Compound & Case & Theory & Remark & ⁶¹Ni anisotropic hyperfine interaction constant b (A∥ = a + 2b) [MHz] \\
\hline
diamond cubic elemental silicon & zinc–nickel defect pair (Zn_Si–Ni_i), charge -1, spin 1/2, about Cs symmetry, nucleus: Ni with 5 Si at 2.30 to 2.34 Å and 1 Zn at 2.38 Å, part of the defect and with the most spin & HSE06 & transition-metal guests' couplings missed their lab check; the orbital term is left out, and may be large & 39.4 \\